Computed values

Q: What does r2SCAN ΔSCF on r2SCAN+rVV10 geometries give for a Zn atom (bonded to 2 C, and to O and Zn of the surface) of intact adsorbed ZnEt2 on pristine am-InGaZnO₄ surface (coverage 0.86 per nm²) (remark: its lab check passed, but had no case like this; one small patch, and a learned potential made the glass; its calibration, in a metal, may not carry over; at best metastable, as a reacted form is lower)?
A: The E_B(Zn 2p3/2) (adsorbate-free surface E_vac = 0, calibrated to one experimental line) is 1027.97 eV.

Task: estimate the HSE06 ΔSCF on r2SCAN+rVV10 geometries result for a surface Zn atom (bonded to 4 O; 1.3 Å below the adsorbate-free surface's top heavy atom; one of 2 alike) beside intact adsorbed acetic acid on hydroxylated wurtzite ZnO(0001), with 5.6 bridging OH per nm² (coverage 0.92 per nm²) (remark: the slab has an unscreened polarization field; the slab's own field lowers the top's lines by roughly 0.2 eV against the substrate's; its calibration, in a metal, may not carry over; at best metastable, as a reacted form is lower; a bond of the surface opens).
Answer: E_B(Zn 2p3/2) (adsorbate-free surface E_vac = 0, calibrated to one experimental line) 1024.54 eV